Crystal & Symmetry & Case & Theory & Result \\
\hline
Rh$_{2}$Ta & Cmmm, orthorhombic & +0.8% biaxial strain in the (001) plane & PET-OMAD-S (machine-learned potential) & energy relative to the unstrained cell 2.200 meV/atom; mean in-plane stress, positive in tension 2.968 GPa \\
CGe$_{4}$Si & P3m1, trigonal & +0.75% uniaxial strain along [1-100] & PET-MAD-S 1.6 (machine-learned potential) & energy relative to the unstrained cell 0.367 meV/atom; uniaxial stress, positive in tension 0.899 GPa \\
NbPd4 & I4/m & -1% biaxial strain in the (001) plane & PET-OMat-S (machine-learned potential) & energy relative to the unstrained cell 1.516 meV/atom; mean in-plane stress, positive in tension -1.617 GPa \\
famatinite-type AsCu$_{3}$Se$_{4}$ & - & +1.5% shear strain between [110] and [001] & HSE & energy relative to the unstrained cell 0.590 meV/atom; shear stress 0.586 GPa \\